DFT results

compound & space group & case & method & result \\
\hline
Mg$_{2}$CdAs$_{2}$ & P4$_{2}$/nmc, #137 & no spin & r²SCAN & formation energy from the elements -0.59 eV/atom \\
CdAs$_{2}$O$_{6}$ & P$\bar{3}$1m, #162 & gap: G0W0, wavelength: 589, thickness: 500 & r2SCAN+rVV10 & calculated Kane energy E$_{P}$ of the lowest direct interband transition 0.86 eV \\